Zn4SSe2Te [Cm] was studied in PBEsol, where its bulk modulus B equals 63 GPa.